First-principles data

compound & space group & case & method & remark & result \\
\hline
fcc Ag & - & gold substitutional, 3.7% Au & GGA-PBE & - & electronic density of states near the Fermi level (within about 0.4 eV) 0.311 states/eV per atom \\
WGeSi & Pm & - & GGA-PBE & - & electronic density of states near the Fermi level (within about 0.4 eV) 0.213 states/eV per atom \\
orthorhombic PtPdSi2 & Pmn21 & (100) surface, 5.4 Å film & GGA-PBE & - & electronic density of states near the Fermi level (within about 0.4 eV) 0.437 states/eV per atom \\
TiGeSi & F222 & - & LDA & - & electronic density of states near the Fermi level (within about 0.4 eV) 0.372 states/eV per atom \\
hexagonal CaPdPb & P-62m & substitutional gold impurity at the palladium site (next to 3 Ca and 6 Pb), 16.7% Au & LDA & - & electronic density of states near the Fermi level (within about 0.4 eV) 0.453 states/eV per atom \\
tetragonal Hf3TiC2N2 & P4mm & neutral carbon-site vacancy (next to 5 Hf and 1 Ti), 32-atom cell & GGA-PBE & - & electronic density of states near the Fermi level (within about 0.4 eV) 0.308 states/eV per atom \\
rhombohedral TaW6Mo & R-3m & - & SCAN & - & electronic density of states near the Fermi level (within about 0.4 eV) 0.360 states/eV per atom \\
tetragonal WReO6 & P4/mmm & substitutional niobium impurity at the rhenium site, 1 in 4 & revPBE & doubtful & electronic density of states near the Fermi level (within about 0.4 eV) 0.127 states/eV per atom \\
KNa4Ba & P-6m2 & Hf substituting for Na (site 1 of 3), 4.17% Hf & GGA-PBE & - & electronic density of states near the Fermi level (within about 0.4 eV) 0.763 states/eV per atom \\
tetragonal HfTi3N4 & P4/mmm & - & GGA-PBE & - & electronic density of states near the Fermi level (within about 0.4 eV) 0.418 states/eV per atom \\
monoclinic ScInNb2S4Se4 & Cm & - & PBE+D3(BJ) & - & electronic density of states near the Fermi level (within about 0.4 eV) 0.255 states/eV per atom \\
Y2CuGa8 & Cmmm & Al substituting for Ga (site 2 of 3), 1 in 24 & GGA-PBE & - & electronic density of states near the Fermi level (within about 0.4 eV) 0.372 states/eV per atom \\
LiZnSb & Pmmn & under +0.5% of biaxial strain in the (100) plane & GGA-PBE & - & electronic density of states near the Fermi level (within about 0.4 eV) 0.102 states/eV per atom \\
TaNbCN & P3m1 & O substituting for N, under -0.5% of biaxial strain in the (0001) plane, 25% O & r²SCAN & - & electronic density of states near the Fermi level (within about 0.4 eV) 0.357 states/eV per atom \\
orthorhombic WRuP2 & Pmn21 & substitutional zirconium impurity at the tungsten site, 25% Zr & revPBE & - & electronic density of states near the Fermi level (within about 0.4 eV) 0.586 states/eV per atom \\
tetragonal Cd4Se3Te & P4/mmm & substitutional antimony impurity at the tellurium site, 1 in 4 & rev-vdW-DF2 & - & electronic density of states near the Fermi level (within about 0.4 eV) 0.350 states/eV per atom \\
rhombohedral Zr3MoC4 & R-3m & - & rev-vdW-DF2 & - & electronic density of states near the Fermi level (within about 0.4 eV) 0.275 states/eV per atom \\
WMoN2 & P-3m1 & Hf substituting for W, 1 in 9 & BLYP & - & electronic density of states near the Fermi level (within about 0.4 eV) 0.433 states/eV per atom \\
NiSbS & P213 & - & LDA & - & electronic density of states near the Fermi level (within about 0.4 eV) 0.481 states/eV per atom \\
cubic CaRh2 & Fd-3m & neutral oxygen at an interstitial site, 24-atom cell & WC & - & electronic density of states near the Fermi level (within about 0.4 eV) 0.856 states/eV per atom \\
orthorhombic TiSi & Cmmm & substitutional antimony impurity at the silicon site, 1 in 16 & GGA-PBEsol & - & electronic density of states near the Fermi level (within about 0.4 eV) 0.625 states/eV per atom \\
orthorhombic ZrTa2Nb3N6 & Amm2 & substitutional oxygen impurity at the nitrogen site (next to 3 Nb, 2 Ta and 1 Zr), 16.7% O & GGA-PBEsol & - & electronic density of states near the Fermi level (within about 0.4 eV) 0.229 states/eV per atom \\
Cu3PTe4 & I-42m & Zn substituting for Cu (site 1 of 2), 1 in 12 & r²SCAN & - & electronic density of states near the Fermi level (within about 0.4 eV) 0.277 states/eV per atom \\
tetragonal Ca3LaSi8 & P-4m2 & neutral calcium-site vacancy (site 2 of 2), 24-atom cell & r²SCAN & - & electronic density of states near the Fermi level (within about 0.4 eV) 0.312 states/eV per atom \\
cubic LiCrRu2 & Fm-3m & substitutional manganese impurity at the ruthenium site, 1 in 16 & r²SCAN & doubtful & electronic density of states near the Fermi level (within about 0.4 eV) 0.672 states/eV per atom; spin polarization P close to the Fermi level -9.04 %; total magnetic moment per cell 3.492 μB; largest atomic spin magnetic moment 3.578 μB \\
orthorhombic Ta2W3Mo2 & Fmm2 & substitutional niobium impurity at the tungsten site (next to 4 Mo and 4 W), 16.7% Nb & LDA & - & electronic density of states near the Fermi level (within about 0.4 eV) 0.557 states/eV per atom \\
cubic Nb6GaGe & Pm-3 & - & r2SCAN+rVV10 & - & electronic density of states near the Fermi level (within about 0.4 eV) 1.101 states/eV per atom \\
cubic Laves phase HfV2 & - & neutral vanadium-on-hafnium antisite defect, 24-atom cell & WC & - & electronic density of states near the Fermi level (within about 0.4 eV) 1.988 states/eV per atom \\
LuScS2 & P4/mmm & - & GGA-PBE & - & electronic density of states near the Fermi level (within about 0.4 eV) 0.490 states/eV per atom; highest zone-center phonon frequency of the computed cell 307.5 1/cm; ΔE_mix vs. Fm-3m ScS and Fm-3m LuS 4.126 meV atom⁻¹ \\
monoclinic InGaTe2 & P2/m & neutral indium-on-gallium antisite defect (site 1 of 2), 24-atom cell & GGA-PBE & - & electronic density of states near the Fermi level (within about 0.4 eV) 0.437 states/eV per atom \\
monoclinic CoPtNi2Si4 & P21/m & - & GGA-PBE & - & electronic density of states near the Fermi level (within about 0.4 eV) 0.291 states/eV per atom \\
orthorhombic W2MoS6O3 & Cmmm & - & LAK & - & electronic density of states near the Fermi level (within about 0.4 eV) 0.235 states/eV per atom \\